crystal	space group	method	ħω_p [eV]	v_F,rms [×10⁵ m/s]	λ × ρ_0 [×10⁻¹⁶ Ω m²]	smallest intraband plasma frequency [eV]	maximum plasma frequency [eV]	figure of merit ρλ along the optimal transport axis [×10⁻¹⁶ Ω m²]
rhombohedral Ge3PSc8Te4	R-3m, rhombohedral	DFT (r2SCAN)	2.69	5.57	38.2	2.41	2.82	35.5
monoclinic MgSc8Zr2	C2/m, monoclinic	DFT (r2SCAN)	1.44	1.36	35.4	1.16	1.84	22.7
K2Np2PuSe6	C2/m	r2SCAN+rVV10	0.73	1.67	164	0.06	1.14	72.3
monoclinic C3Mn2V4Zn3	C2/c, monoclinic	DFT (r2SCAN)	1.83	1.68	27.3	1.59	1.94	24.7
monoclinic Al2LaSb4Sr2	C2/m, monoclinic	r2SCAN+rVV10	2.47	4.30	41.2	1.17	3.70	22.3
triclinic Ni7O24P6	P-1, triclinic	r2SCAN+U	0.94	1.18	71.3	0.58	1.30	40.5
monoclinic Al9Mg2Pd3	C2/c, monoclinic	DFT (r2SCAN)	3.42	5.94	27.0	2.72	3.86	21.2
Ti3Zn2Sn	Cmmm	DFT (r2SCAN)	3.16	5.20	26.7	2.36	3.66	20.0
rhombohedral Mg2Sc2Zn15	R-3m, rhombohedral	DFT (r2SCAN)	4.13	6.22	19.1	4.04	4.30	18.5
monoclinic Rh3SnTe5	P2/m, monoclinic	DFT (r2SCAN)	2.26	3.59	36.8	1.31	2.87	24.6
tetragonal Bi3Pd12Sn	P4/mmm, tetragonal	DFT (r2SCAN)	3.58	3.37	15.2	3.09	3.80	13.2
Mn2Pd8Ga	Immm	DFT (r2SCAN)	3.85	4.46	16.0	3.56	4.10	15.0